Computed values

PdH (Fm-3m), r2SCAN structure; LAK + Boltzmann transport with a constant mean free path (remark: the same calculation in r2SCAN missed its lab check; the lattice has imaginary phonons at 295 K in one or more functionals); 295 K ordinary Hall coeff. (low field, − for electrons, + for holes): -0.238 ×10⁻¹⁰ m³/C
LuCu4Al8 (I4/mmm, No. 139), after r2SCAN structural relaxation; r2SCAN + Boltzmann transport with a constant relaxation time (remark: this method missed its lab check on Hall coefficients for a constant mean free path; a component's sign depends on the scattering that is assumed); ordinary RH (B ∥ a, B → 0, 295 K): 4.64 ×10⁻¹⁰ m³/C; ordinary part of the weak-field Hall coefficient at 295 K for H//c (RH < 0 if electron-like): 2.60 ×10⁻¹⁰ m³/C; orientation-averaged normal Hall coefficient at 295 K (low field, negative for n-type conduction): 3.96 ×10⁻¹⁰ m³/C
HfCuSi (Pnma, No. 62), r²SCAN meta-GGA geometry, axes labelled c, a, b from longest to shortest; PBEsol + Boltzmann transport with a constant relaxation time (remark: the same calculation in r2SCAN missed its lab check on Hall coefficients for a constant mean free path); ordinary RH (B ∥ a, B → 0, 295 K): 3.14 ×10⁻¹⁰ m³/C; ordinary low-field Hall coefficient RH for B ∥ b at 295 K (negative for electrons): 3.78 ×10⁻¹⁰ m³/C; ordinary part of the weak-field Hall coefficient at 295 K for H//c (RH < 0 if electron-like): 2.74 ×10⁻¹⁰ m³/C; orientation-averaged normal Hall coefficient at 295 K (low field, negative for n-type conduction): 3.22 ×10⁻¹⁰ m³/C
Nb4NiSi (P4/mcc, No. 124), after r2SCAN structural relaxation; PBEsol + Boltzmann transport with a constant mean free path (remark: the same calculation in r2SCAN missed its lab check; so anisotropic that a polycrystal's value can lie far from the mean); ordinary RH (B ∥ a, B → 0, 295 K): 1.88 ×10⁻¹⁰ m³/C; ordinary part of the weak-field Hall coefficient at 295 K for H//c (RH < 0 if electron-like): 5.99 ×10⁻¹⁰ m³/C; orientation-averaged normal Hall coefficient at 295 K (low field, negative for n-type conduction): 3.25 ×10⁻¹⁰ m³/C
Zr5Pb3 (P63/mcm), r2SCAN structure; PBEsol + Boltzmann transport with a constant mean free path (remark: the same calculation in r2SCAN missed its lab check; a component's sign depends on the scattering that is assumed); ordinary RH (B ∥ a, B → 0, 295 K): -2.93 ×10⁻¹⁰ m³/C; ordinary part of the weak-field Hall coefficient at 295 K for H//c (RH < 0 if electron-like): 6.71 ×10⁻¹⁰ m³/C; orientation-averaged normal Hall coefficient at 295 K (low field, negative for n-type conduction): 0.283 ×10⁻¹⁰ m³/C
Mg2Ru5B4 (Pbam, No. 55), structure optimized with r2SCAN, axes chosen so that b > a > c; PBEsol + Boltzmann transport with a constant relaxation time (remark: the same calculation in r2SCAN missed its lab check on Hall coefficients for a constant mean free path; a component's sign depends on the scattering that is assumed; so anisotropic that a polycrystal's value can lie far from the mean); ordinary RH (B ∥ a, B → 0, 295 K): 4.09 ×10⁻¹⁰ m³/C; ordinary low-field Hall coefficient RH for B ∥ b at 295 K (negative for electrons): 4.81 ×10⁻¹⁰ m³/C; ordinary part of the weak-field Hall coefficient at 295 K for H//c (RH < 0 if electron-like): 0.872 ×10⁻¹⁰ m³/C; orientation-averaged normal Hall coefficient at 295 K (low field, negative for n-type conduction): 3.26 ×10⁻¹⁰ m³/C
LuPdGa2 (Cmcm), r2SCAN structure, axes a < c < b; HSE06 + Boltzmann transport with a constant relaxation time (remark: the same calculation in r2SCAN missed its lab check on Hall coefficients for a constant mean free path); ordinary RH (B ∥ a, B → 0, 295 K): 2.73 ×10⁻¹⁰ m³/C; ordinary low-field Hall coefficient RH for B ∥ b at 295 K (negative for electrons): 4.99 ×10⁻¹⁰ m³/C; ordinary part of the weak-field Hall coefficient at 295 K for H//c (RH < 0 if electron-like): 3.94 ×10⁻¹⁰ m³/C; orientation-averaged normal Hall coefficient at 295 K (low field, negative for n-type conduction): 3.89 ×10⁻¹⁰ m³/C
NiAs-type IrSn; RPBE + Boltzmann transport with electron-phonon scattering (remark: the same calculation in r2SCAN missed its lab check on Hall coefficients for a constant mean free path); ordinary RH (B ∥ a, B → 0, 295 K): 0.050 ×10⁻¹⁰ m³/C; ordinary part of the weak-field Hall coefficient at 295 K for H//c (RH < 0 if electron-like): -0.778 ×10⁻¹⁰ m³/C; orientation-averaged normal Hall coefficient at 295 K (low field, negative for n-type conduction): -0.226 ×10⁻¹⁰ m³/C; 295 K Hall mobility calculated from directional means (phonon scattering only): 2.2 cm² V⁻¹ s⁻¹
KAu4In2 (I4/mcm), r2SCAN structure; PBEsol + Boltzmann transport with a constant relaxation time (remark: the same calculation in r2SCAN missed its lab check on Hall coefficients for a constant mean free path; so anisotropic that a polycrystal's value can lie far from the mean); ordinary RH (B ∥ a, B → 0, 295 K): -0.851 ×10⁻¹⁰ m³/C; ordinary part of the weak-field Hall coefficient at 295 K for H//c (RH < 0 if electron-like): 7.69 ×10⁻¹⁰ m³/C; orientation-averaged normal Hall coefficient at 295 K (low field, negative for n-type conduction): 2.00 ×10⁻¹⁰ m³/C
MoIr3 (P63/mmc), r2SCAN structure; HSE06 + Boltzmann transport with a constant relaxation time (remark: the same calculation in r2SCAN missed its lab check on Hall coefficients for a constant mean free path; a component's sign depends on the scattering that is assumed); ordinary RH (B ∥ a, B → 0, 295 K): 1.68 ×10⁻¹⁰ m³/C; ordinary part of the weak-field Hall coefficient at 295 K for H//c (RH < 0 if electron-like): 3.74 ×10⁻¹⁰ m³/C; orientation-averaged normal Hall coefficient at 295 K (low field, negative for n-type conduction): 2.37 ×10⁻¹⁰ m³/C
hafnium triiodide (P63/mcm, No. 193), after r2SCAN structural relaxation; PBEsol + Boltzmann transport with a constant mean free path (remark: the same calculation in r2SCAN missed its lab check; without dispersion, so weakly bound layers or chains may lie too far apart; so anisotropic that a polycrystal's value can lie far from the mean); ordinary RH (B ∥ a, B → 0, 295 K): -14.5 ×10⁻¹⁰ m³/C; ordinary part of the weak-field Hall coefficient at 295 K for H//c (RH < 0 if electron-like): -73.3 ×10⁻¹⁰ m³/C; orientation-averaged normal Hall coefficient at 295 K (low field, negative for n-type conduction): -34.1 ×10⁻¹⁰ m³/C
Mg2Ni3Si Laves phase, after r2SCAN structural relaxation; LAK + Boltzmann transport with a constant relaxation time (remark: the same calculation in r2SCAN missed its lab check on Hall coefficients for a constant mean free path; a component's sign depends on the scattering that is assumed; so anisotropic that a polycrystal's value can lie far from the mean); ordinary RH (B ∥ a, B → 0, 295 K): -1.81 ×10⁻¹⁰ m³/C; ordinary part of the weak-field Hall coefficient at 295 K for H//c (RH < 0 if electron-like): 2.44 ×10⁻¹⁰ m³/C; orientation-averaged normal Hall coefficient at 295 K (low field, negative for n-type conduction): -0.396 ×10⁻¹⁰ m³/C
Ti6O (P-31c, No. 163), after r2SCAN structural relaxation; PBEsol + Boltzmann transport with a constant mean free path (remark: the same calculation in r2SCAN missed its lab check); ordinary RH (B ∥ a, B → 0, 295 K): 6.88 ×10⁻¹⁰ m³/C; ordinary part of the weak-field Hall coefficient at 295 K for H//c (RH < 0 if electron-like): -4.59 ×10⁻¹⁰ m³/C; orientation-averaged normal Hall coefficient at 295 K (low field, negative for n-type conduction): 3.05 ×10⁻¹⁰ m³/C
ScPtZn (Cmcm, No. 63), geometry optimized at the r²SCAN level, axis convention a < c < b; LAK + Boltzmann transport with a constant relaxation time (remark: the same calculation in r2SCAN missed its lab check on Hall coefficients for a constant mean free path; a component's sign depends on the scattering that is assumed); ordinary RH (B ∥ a, B → 0, 295 K): 0.356 ×10⁻¹⁰ m³/C; ordinary low-field Hall coefficient RH for B ∥ b at 295 K (negative for electrons): 0.597 ×10⁻¹⁰ m³/C; ordinary part of the weak-field Hall coefficient at 295 K for H//c (RH < 0 if electron-like): -0.502 ×10⁻¹⁰ m³/C; orientation-averaged normal Hall coefficient at 295 K (low field, negative for n-type conduction): 0.150 ×10⁻¹⁰ m³/C
La2Zn5Sn (Cmcm), r2SCAN structure, axes a < c < b; LAK + Boltzmann transport with a constant relaxation time (remark: the same calculation in r2SCAN missed its lab check on Hall coefficients for a constant mean free path; the mean Hall coefficient's sign depends on the scattering that is assumed; so anisotropic that a polycrystal's value can lie far from the mean); ordinary RH (B ∥ a, B → 0, 295 K): -5.01 ×10⁻¹⁰ m³/C; ordinary low-field Hall coefficient RH for B ∥ b at 295 K (negative for electrons): 2.42 ×10⁻¹⁰ m³/C; ordinary part of the weak-field Hall coefficient at 295 K for H//c (RH < 0 if electron-like): 8.44 ×10⁻¹⁰ m³/C; orientation-averaged normal Hall coefficient at 295 K (low field, negative for n-type conduction): 1.95 ×10⁻¹⁰ m³/C
K4P3 (Cmcm, No. 63), r2SCAN-optimized geometry with lattice parameters a < b < c; PBEsol + Boltzmann transport with a constant relaxation time (remark: the same calculation in r2SCAN missed its lab check on Hall coefficients for a constant mean free path; without dispersion, so weakly bound layers or chains may lie too far apart; a component's sign depends on the scattering that is assumed; so anisotropic that a polycrystal's value can lie far from the mean; numerically unsure, as it hardly conducts in one direction); ordinary RH (B ∥ a, B → 0, 295 K): 102 ×10⁻¹⁰ m³/C; ordinary low-field Hall coefficient RH for B ∥ b at 295 K (negative for electrons): -22.9 ×10⁻¹⁰ m³/C; ordinary part of the weak-field Hall coefficient at 295 K for H//c (RH < 0 if electron-like): 4.70 ×10⁻¹⁰ m³/C; orientation-averaged normal Hall coefficient at 295 K (low field, negative for n-type conduction): 28.0 ×10⁻¹⁰ m³/C
Ca5Pb3 (P63/mcm, No. 193), after r2SCAN structural relaxation; HSE06 + Boltzmann transport with a constant relaxation time (remark: the same calculation in r2SCAN missed its lab check on Hall coefficients for a constant mean free path; so anisotropic that a polycrystal's value can lie far from the mean); ordinary RH (B ∥ a, B → 0, 295 K): -2.47 ×10⁻¹⁰ m³/C; ordinary part of the weak-field Hall coefficient at 295 K for H//c (RH < 0 if electron-like): -24.6 ×10⁻¹⁰ m³/C; orientation-averaged normal Hall coefficient at 295 K (low field, negative for n-type conduction): -9.84 ×10⁻¹⁰ m³/C
ilmenite silver bismuthate, after r2SCAN structural relaxation; PBEsol + Boltzmann transport with a constant relaxation time (remark: the same calculation in r2SCAN missed its lab check on Hall coefficients for a constant mean free path); ordinary RH (B ∥ a, B → 0, 295 K): -133 ×10⁻¹⁰ m³/C; ordinary part of the weak-field Hall coefficient at 295 K for H//c (RH < 0 if electron-like): -164 ×10⁻¹⁰ m³/C; orientation-averaged normal Hall coefficient at 295 K (low field, negative for n-type conduction): -143 ×10⁻¹⁰ m³/C
CaPdCd2 (Pnma, No. 62), structure optimized with r2SCAN, axes chosen so that b > a > c; r2SCAN with spin–orbit coupling + Boltzmann transport with a constant relaxation time (remark: the same calculation in r2SCAN missed its lab check on Hall coefficients for a constant mean free path; the mean Hall coefficient's sign depends on the scattering that is assumed); ordinary RH (B ∥ a, B → 0, 295 K): -3.11 ×10⁻¹⁰ m³/C; ordinary low-field Hall coefficient RH for B ∥ b at 295 K (negative for electrons): -1.31 ×10⁻¹⁰ m³/C; ordinary part of the weak-field Hall coefficient at 295 K for H//c (RH < 0 if electron-like): 2.30 ×10⁻¹⁰ m³/C; orientation-averaged normal Hall coefficient at 295 K (low field, negative for n-type conduction): -0.707 ×10⁻¹⁰ m³/C
C15 Al2Ca (Fd-3m, No. 227), after r2SCAN structural relaxation; HSE06 + Boltzmann transport with a constant relaxation time (remark: the same calculation in r2SCAN missed its lab check on Hall coefficients for a constant mean free path); 295 K ordinary Hall coeff. (low field, − for electrons, + for holes): 1.77 ×10⁻¹⁰ m³/C
CaCd2 (Imma, No. 74), r2SCAN-optimized geometry with lattice parameters a < b < c; r2SCAN + Boltzmann transport with a constant mean free path (remark: this method missed its lab check; a component's sign depends on the scattering that is assumed; the bands' parts of the mean Hall coefficient nearly cancel, so unequal scattering could change even its sign); ordinary RH (B ∥ a, B → 0, 295 K): 0.670 ×10⁻¹⁰ m³/C; ordinary low-field Hall coefficient RH for B ∥ b at 295 K (negative for electrons): 0.172 ×10⁻¹⁰ m³/C; ordinary part of the weak-field Hall coefficient at 295 K for H//c (RH < 0 if electron-like): -0.518 ×10⁻¹⁰ m³/C; orientation-averaged normal Hall coefficient at 295 K (low field, negative for n-type conduction): 0.108 ×10⁻¹⁰ m³/C
Y3Tl5 (Cmcm, No. 63), r²SCAN meta-GGA geometry, axes labelled c, a, b from longest to shortest; r2SCAN with spin–orbit coupling + Boltzmann transport with a constant mean free path (remark: the same calculation in r2SCAN missed its lab check; a component's sign depends on the scattering that is assumed); ordinary RH (B ∥ a, B → 0, 295 K): -0.003 ×10⁻¹⁰ m³/C; ordinary low-field Hall coefficient RH for B ∥ b at 295 K (negative for electrons): -5.22 ×10⁻¹⁰ m³/C; ordinary part of the weak-field Hall coefficient at 295 K for H//c (RH < 0 if electron-like): -0.809 ×10⁻¹⁰ m³/C; orientation-averaged normal Hall coefficient at 295 K (low field, negative for n-type conduction): -2.01 ×10⁻¹⁰ m³/C
Ti3SiC2 (P63/mmc), r2SCAN structure; r2SCAN + Boltzmann transport with a constant mean free path (remark: this method missed its lab check); ordinary RH (B ∥ a, B → 0, 295 K): -3.19 ×10⁻¹⁰ m³/C; ordinary part of the weak-field Hall coefficient at 295 K for H//c (RH < 0 if electron-like): 2.11 ×10⁻¹⁰ m³/C; orientation-averaged normal Hall coefficient at 295 K (low field, negative for n-type conduction): -1.42 ×10⁻¹⁰ m³/C
Y2Rh3Ge (R-3m, No. 166), after r2SCAN structural relaxation; r2SCAN + Boltzmann transport with a constant mean free path (remark: this method missed its lab check; the bands' parts of the mean Hall coefficient nearly cancel, so unequal scattering could change even its sign; so anisotropic that a polycrystal's value can lie far from the mean); ordinary RH (B ∥ a, B → 0, 295 K): -1.50 ×10⁻¹⁰ m³/C; ordinary part of the weak-field Hall coefficient at 295 K for H//c (RH < 0 if electron-like): 3.04 ×10⁻¹⁰ m³/C; orientation-averaged normal Hall coefficient at 295 K (low field, negative for n-type conduction): 0.015 ×10⁻¹⁰ m³/C
Ti2PbC (P63/mmc, No. 194), after r2SCAN structural relaxation; PBEsol + Boltzmann transport with a constant relaxation time (remark: the same calculation in r2SCAN missed its lab check on Hall coefficients for a constant mean free path; so anisotropic that a polycrystal's value can lie far from the mean); ordinary RH (B ∥ a, B → 0, 295 K): -5.49 ×10⁻¹⁰ m³/C; ordinary part of the weak-field Hall coefficient at 295 K for H//c (RH < 0 if electron-like): -2.31 ×10⁻¹⁰ m³/C; orientation-averaged normal Hall coefficient at 295 K (low field, negative for n-type conduction): -4.43 ×10⁻¹⁰ m³/C
Nb3Ga2 (P4/mbm, No. 127), after r2SCAN structural relaxation; r2SCAN with spin–orbit coupling + Boltzmann transport with a constant mean free path (remark: the same calculation in r2SCAN missed its lab check; so anisotropic that a polycrystal's value can lie far from the mean); ordinary RH (B ∥ a, B → 0, 295 K): 6.33 ×10⁻¹⁰ m³/C; ordinary part of the weak-field Hall coefficient at 295 K for H//c (RH < 0 if electron-like): -3.72 ×10⁻¹⁰ m³/C; orientation-averaged normal Hall coefficient at 295 K (low field, negative for n-type conduction): 2.98 ×10⁻¹⁰ m³/C
SrBi3 (Pm-3m, No. 221), after r2SCAN structural relaxation; r2SCAN with spin–orbit coupling + Boltzmann transport with a constant relaxation time (remark: the same calculation in r2SCAN missed its lab check on Hall coefficients for a constant mean free path; without dispersion, so weakly bound layers or chains may lie too far apart); 295 K ordinary Hall coeff. (low field, − for electrons, + for holes): 2.84 ×10⁻¹⁰ m³/C
LiPd2Tl (I4/mmm); r2SCAN + Boltzmann transport with electron-phonon scattering (remark: this method missed its lab check on Hall coefficients for a constant mean free path; so anisotropic that a polycrystal's value can lie far from the mean); ordinary RH (B ∥ a, B → 0, 295 K): -0.901 ×10⁻¹⁰ m³/C; ordinary part of the weak-field Hall coefficient at 295 K for H//c (RH < 0 if electron-like): 0.971 ×10⁻¹⁰ m³/C; orientation-averaged normal Hall coefficient at 295 K (low field, negative for n-type conduction): -0.277 ×10⁻¹⁰ m³/C; 295 K Hall mobility calculated from directional means (phonon scattering only): 5.3 cm² V⁻¹ s⁻¹
BaRh3Pb6 (Cmcm), r2SCAN structure, axes c < a < b; PBEsol + Boltzmann transport with a constant relaxation time (remark: the same calculation in r2SCAN missed its lab check on Hall coefficients for a constant mean free path; the mean Hall coefficient's sign depends on the scattering that is assumed; so anisotropic that a polycrystal's value can lie far from the mean); ordinary RH (B ∥ a, B → 0, 295 K): 2.60 ×10⁻¹⁰ m³/C; ordinary low-field Hall coefficient RH for B ∥ b at 295 K (negative for electrons): 4.27 ×10⁻¹⁰ m³/C; ordinary part of the weak-field Hall coefficient at 295 K for H//c (RH < 0 if electron-like): 1.82 ×10⁻¹⁰ m³/C; orientation-averaged normal Hall coefficient at 295 K (low field, negative for n-type conduction): 2.90 ×10⁻¹⁰ m³/C
La3TiBi5 (P63/mcm, No. 193), after r2SCAN structural relaxation; r2SCAN + Boltzmann transport with a constant relaxation time (remark: this method missed its lab check on Hall coefficients for a constant mean free path; without dispersion, so weakly bound layers or chains may lie too far apart; the mean Hall coefficient's sign depends on the scattering that is assumed; so anisotropic that a polycrystal's value can lie far from the mean); ordinary RH (B ∥ a, B → 0, 295 K): 11.0 ×10⁻¹⁰ m³/C; ordinary part of the weak-field Hall coefficient at 295 K for H//c (RH < 0 if electron-like): -9.33 ×10⁻¹⁰ m³/C; orientation-averaged normal Hall coefficient at 295 K (low field, negative for n-type conduction): 4.21 ×10⁻¹⁰ m³/C
Y2Ni3Si5 (Ibam, No. 72), structure optimized with r2SCAN, axes chosen so that b > a > c; LAK + Boltzmann transport with a constant mean free path (remark: the same calculation in r2SCAN missed its lab check); ordinary RH (B ∥ a, B → 0, 295 K): 5.75 ×10⁻¹⁰ m³/C; ordinary low-field Hall coefficient RH for B ∥ b at 295 K (negative for electrons): 9.52 ×10⁻¹⁰ m³/C; ordinary part of the weak-field Hall coefficient at 295 K for H//c (RH < 0 if electron-like): 11.5 ×10⁻¹⁰ m³/C; orientation-averaged normal Hall coefficient at 295 K (low field, negative for n-type conduction): 8.92 ×10⁻¹⁰ m³/C
B2 TiRh, after r2SCAN structural relaxation; r2SCAN + Boltzmann transport with a constant relaxation time (remark: this method missed its lab check on Hall coefficients for a constant mean free path; the lattice has imaginary phonons at 295 K in one or more functionals); 295 K ordinary Hall coeff. (low field, − for electrons, + for holes): -0.736 ×10⁻¹⁰ m³/C